First-principles data

Q: What does r2SCAN give for RbIrSbO₆ in No. 149?
A: The formation energy is -1.24 eV per atom.

Task: estimate the r2SCAN result for CsKRuO₄ in No. 11.
Answer: formation energy -1.48 eV per atom

Q: What does r2SCAN give for Ca₂Pd₂Ge in No. 43?
A: The formation energy is -0.82 eV per atom.

Task: estimate the r2SCAN+rVV10 result for Y₃RuBr₃ in No. 11.
Answer: formation energy -1.42 eV per atom

Task: estimate the r2SCAN result for MgPdAl₂ in No. 62.
Answer: formation energy -0.55 eV per atom

Q: What does r2SCAN give for U2Ni21B6 in Fm-3m?
A: The formation energy is -0.30 eV per atom.

Q: What does r2SCAN give for Hf₂AgAu in No. 99?
A: The formation energy is -0.35 eV per atom.

Q: What does r2SCAN+rVV10 give for C30H26I2N6Pd in P-1?
A: The formation energy is 0.04 eV per atom.

Task: estimate the r2SCAN+rVV10 result for Ba₂ZnHfSe₅ in No. 36.
Answer: formation energy -1.77 eV per atom

Task: estimate the r2SCAN result for MgMnPtO₆ in No. 163.
Answer: formation energy -1.37 eV per atom

Q: What does r2SCAN give for Pd2CuZn3 in P4/mmm?
A: The formation energy is -0.42 eV per atom.

Q: What does r2SCAN give for Mg₂Ni₃Ga₂ in No. 166?
A: The formation energy is -0.25 eV per atom.

Q: What does r2SCAN give for Mg₅RhAu₆ in No. 71?
A: The formation energy is -0.51 eV per atom.

Q: What does r2SCAN+rVV10 give for NH₄LiPO₃F in No. 14?
A: The formation energy is -1.68 eV per atom.

Task: estimate the r2SCAN result for Zr2Au3Ga in Pmm2.
Answer: formation energy -0.60 eV per atom

Q: What does r2SCAN give for Sr2ScVO6 in Fm-3m?
A: The formation energy is -3.24 eV per atom.

Task: estimate the r2SCAN+rVV10 result for Cs2SiOS2 in P-1.
Answer: formation energy -1.81 eV per atom

Q: What does r2SCAN give for Hf₅TaSi₄ in No. 83?
A: The formation energy is -0.84 eV per atom.

Task: estimate the r2SCAN result for Ca2Ru2Zn in Immm.
Answer: formation energy -0.10 eV per atom

Q: What does r2SCAN give for Mg2RuGa6 in P-3m1?
A: The formation energy is -0.18 eV per atom.

Task: estimate the r2SCAN result for AgMn2Se4 in P2/m.
Answer: formation energy -0.58 eV per atom

Task: estimate the r2SCAN result for Ba₄AlSn₃ in No. 25.
Answer: formation energy -0.70 eV per atom

Q: What does r2SCAN give for C15 NpOs₂?
A: The formation energy is -0.18 eV per atom.

Task: estimate the r2SCAN+rVV10 result for HfTeS in C2/m.
Answer: formation energy -1.36 eV per atom